compound, symmetry, case, method, remark, "overall reaction energy, normalized per atom removed [eV]"
PbF2 in its bulk form, Fm-3m, "etch reaction PbF2(s) + 2 H(Me2amd)(g) → Pb(Me2amd)2(g) + 2 HF(g) (Me2amd = N,N'-dimethylacetamidinate)", ωB97M-V//r2SCAN+rVV10, only r2SCAN+rVV10 has a lab check's verdict, 3.04
six-coordinate site of α-AlF3(01-12), -, "reaction Al* + 3 F* + 2 iPrOH(g) → Al vacancy + AlF(OiPr)2(g) + 2 HF(g) at a top Al atom (originally bonded to 6 F), periodic surface cell, 1.92 nm² in area", HSE06-D3(BJ)//r2SCAN+rVV10, r2SCAN+rVV10 missed its lab check on which materials etch, 6.19
"chlorinated monoclinic HfO2(-111), with 9.2 Cl per nm²", -, "reaction Hf* + 4 Cl* + 2 CF3COOH(g) → Hf vacancy + HfCl2(CF3COO)2(g) + 2 HCl(g) at a top Hf atom (originally bonded to 4 O and 3 Cl), 1.31 nm² cell", HSE06-D3(BJ)//r2SCAN+rVV10, r2SCAN+rVV10 missed its lab check on which materials etch; includes the strain of a crowded layer; may include a rearrangement of the surface, 2.13
CdF2 in its bulk form, Fm-3m, etch reaction CdF2(s) + 2 HI(g) → CdI2(g) + 2 HF(g), ωB97M-V//r2SCAN+rVV10, only r2SCAN+rVV10 has a lab check's verdict, 0.63
β-ZrF4(100) with one ZrF4 adunit, -, "reaction Zr* + 4 F* + 4 H2O(g) → Zr(OH)4(g) + 4 HF(g) at the added Zr atom (originally bonded to 6 F), periodic surface cell, 1.54 nm² in area", HSE06-D3(BJ)//r2SCAN+rVV10, r2SCAN+rVV10 missed its lab check on which materials etch, 3.86
"ZrO2(-111) (monoclinic, fluorinated surface, 18.0 F/nm²)", -, "reaction Zr* + 4 F* + N2H4(g) → Zr vacancy + ZrF4(N2H4)(g) at a top Zr atom (originally bonded to 6 F; already out on the surface, 6.4 Å from its lattice site), with surface reconstruction, 1.33 nm² surface cell", HSE06-D3(BJ)//r2SCAN+rVV10, "not checked against measurements; the surface has many rebuilt forms, and lower ones may exist; the surface is metastable, as it has a lower form", 1.43
fluorinated rutile SnO2(110) surface with F coverage of 9.3 nm⁻², -, "reaction Sn* + 4 F* + THF(g) → Sn vacancy + SnF4(THF)(g) at a top Sn atom (originally bonded to 5 O and 1 F), periodic surface cell, 1.29 nm² in area", ωB97M-V//r2SCAN+rVV10, not checked against measurements; sensitive to the slab's thickness, 4.86
GaF3 in its bulk form, R-3c, etch reaction GaF3(s) + NMe3(g) → GaF3(NMe3)(g), HSE06-D3(BJ)//r2SCAN+rVV10, only r2SCAN+rVV10 has a lab check's verdict, 0.65
bulk SnF4, I4/mmm, etch reaction SnF4(s) + 3 Hdmae(g) → SnF(dmae)3(g) + 3 HF(g) (dmae = 2-dimethylaminoethoxide), r2SCAN+rVV10, -, 1.32
ScF3 in its bulk form, Pm-3m, etch reaction ScF3(s) + 2 N2H4(g) → ScF3(N2H4)2(g), r2SCAN+rVV10, -, 1.02
α-PdCl2(110), -, "reaction Pd* + 2 Cl* + H(Me2amd)(g) → Pd vacancy + PdCl(Me2amd)(g) + HCl(g) (Me2amd = N,N'-dimethylacetamidinate) at a top Pd atom (originally bonded to 4 Cl), 1.55 nm² cell", r2SCAN+rVV10, this method missed its lab check on which materials etch, 4.62
"fluorinated (0001)-oriented alpha-phase Al2O3, fluorine areal density 15.3×10¹⁴ cm⁻²", -, "reaction Al* + 3 F* + 2 CH3COOH(g) → Al vacancy + AlF(CH3COO)2(g) + 2 HF(g) at a top Al atom (originally bonded to 3 O and 3 F), periodic surface cell, 1.37 nm² in area", r2SCAN+rVV10, this method missed its lab check on which materials etch, 4.41
HfF4(-111) surface, -, "reaction Hf* + 4 F* + 2 H2(g) → Hf vacancy + HfH2F2(g) + 2 HF(g) at a top Hf atom (originally bonded to 6 F), periodic surface cell, 1.78 nm² in area", rev-vdW-DF2//r2SCAN+rVV10, r2SCAN+rVV10 missed its lab check on which materials etch, 6.73
fivefold site on the (01-12) surface of FeF3, -, "reaction Fe* + 3 F* + 2 HCl(g) → Fe vacancy + FeFCl2(g) + 2 HF(g) at a top Fe atom (originally bonded to 5 F), periodic surface cell, 1.33 nm² in area", r2SCAN+rVV10, this method missed its lab check on which materials etch, 4.25
NiF2(110) surface, -, "reaction Ni* + 2 F* + 2 Ga(NMe2)3(g) → Ni vacancy + Ni(NMe2)2(g) + 2 GaF(NMe2)2(g) at a top Ni atom (originally bonded to 5 F), periodic surface cell, 1.20 nm² in area", rev-vdW-DF2//r2SCAN+rVV10, r2SCAN+rVV10 missed its lab check on which materials etch; its electronic state is in doubt, 2.58
MgF2(110) surface, -, "reaction Mg* + 2 F* + PEt3(g) → Mg vacancy + MgF2(PEt3)(g) at a top Mg atom (originally bonded to 5 F), periodic surface cell, 1.58 nm² in area", ωB97M-V//r2SCAN+rVV10, not checked against measurements, 4.82
LaCl3 in its bulk form, P63/m, etch reaction LaCl3(s) + 2 PF3(g) → LaCl3(PF3)2(g), r2SCAN+rVV10, -, 2.61
HfF4(100) with one added HfF4 unit, -, "reaction Hf* + 4 F* + CH3OH(g) → HfF3(OCH3)(g) + HF(g) at the added Hf atom (originally bonded to 6 F), 1.52 nm² cell", r2SCAN+rVV10, this method missed its lab check on which materials etch, 2.48
fluorinated anatase TiO2(101) at an F density of 10.3 per nm², -, "reaction Ti* + 4 F* + HI(g) → Ti vacancy + TiF3I(g) + HF(g) at a top Ti atom (originally bonded to 4 O and 2 F), periodic surface cell, 1.16 nm² in area", r2SCAN+rVV10, this method missed its lab check on which materials etch, 3.92
bulk LaF3, P-3c1, etch reaction LaF3(s) + 2 Hdmae(g) → LaF(dmae)2(g) + 2 HF(g) (dmae = 2-dimethylaminoethoxide), RPBE//r2SCAN+rVV10, only r2SCAN+rVV10 has a lab check's verdict, 3.27
"fluorinated MgO(111), with 13.1 F per nm²", -, "reaction Mg* + 2 F* + 2 Al(CH3)3(g) → Mg vacancy + Mg(CH3)2(g) + 2 AlF(CH3)2(g) at a top Mg atom (originally bonded to 3 O and 3 F), 1.22 nm² cell", ωB97M-V//r2SCAN+rVV10, r2SCAN+rVV10 missed its lab check on which materials etch, 6.85
CaF2 in its bulk form, Fm-3m, etch reaction CaF2(s) + 2 CO(g) → CaF2(CO)2(g), HSE06-D3(BJ)//r2SCAN+rVV10, only r2SCAN+rVV10 has a lab check's verdict, 3.89
clean (100) surface of NiO, -, "reaction Ni* + 2 HCl(g) + CO(g) → Ni vacancy holding 2 H + NiCl2(CO)(g) at a top Ni atom (originally bonded to 5 O), periodic surface cell, 1.38 nm² in area", r2SCAN+rVV10, not checked against measurements; another spin state is close in energy, -0.19
bulk MnCl2, R-3m, etch reaction MnCl2(s) + THF(g) → MnCl2(THF)(g), r2SCAN+rVV10, -, 1.24